DFT results

formula, symmetry, method, cell volume per atom [Å3/atom]
Al3As3N8, Pm, DFT (PBE), 12.1